At the r2SCAN+U level, wolframite-type nickel molybdate (element: Li) shows a mean binding energy of Li in the voids of 2.04 eV, a mean voltage on filling with Li of 2.04 V, a swelling on filling with Li of 8.2 %, a Li atoms taken up per formula unit of 1 and an energy above rivals once filled with Li of 128 meV per atom.

At the DFT (r2SCAN) level, V2In2O7 [Fd-3m] (element: Li) shows a mean binding energy of Li in the voids of 1.34 eV, a mean voltage on filling with Li of 1.34 V, a swelling on filling with Li of 39.1 %, a Li atoms taken up per formula unit of 4 and an energy above rivals once filled with Li of 289 meV per atom.